Computed values

Calculations on AuGaBi2 intermetallic (space group P4/mmm, #123) with DFT (PBEsol) yield a formation energy from the elements of 0.1 eV per atom.